First-principles data

At the HISS level, the (010) Cd4HgSeTe4 surface (space group Cm) (6.8 Å slab) shows a theoretical smallest direct gap of 2.277 eV. At the hybrid DFT (HSE06) level, Cd2Si2SbAs3 (space group C2) shows a theoretical E_g of 1.2 eV.